Ga2B2N3As (space group P3m1), at 2 GPa
functional: HSE06
theoretical bandgap: 0.0 eV

Si$_3$NbC$_2$N$_2$ (space group R3m)
functional: HSE06
DOS within ~0.2 eV of E$_F$: 0.184 states/eV per atom

CaNiSi$_2$ (space group P6$_3$/mmc)
functional: rev-vdW-DF2
theoretical bandgap: 0.0 eV

C$_4$H$_{21}$NO$_6$ (space group P2$_1$/m), at a pressure of 1 GPa
functional: HSE06+D3(BJ)
m$_e$*: 0.88 m0

Mn4NiAl5 (space group P4/mmm)
functional: PBEsol
cell volume per atom: 13 Å^3/atom

GaSc$_2$N$_3$ (space group Cmcm), Cmcm configuration, 67% heteroatomic pairs
functional: r2SCAN
energy difference ΔE with respect to the Amm2 ordered configuration: -1.145 meV per atom

C$_{10}$H$_7$P$_3$ (space group P$\bar{1}$)
functional: r²SCAN+rVV10
harmonic average of the effective mass of holes over crystal directions: 2.751 m0

Ga$_8$TeSe$_4$S$_3$ (space group P3m1)
functional: PET-OMAD-S+D3(BJ) (machine-learned potential)
remark: without LO-TO splitting
maximum zone-center phonon frequency (no LO-TO splitting): 329 cm⁻¹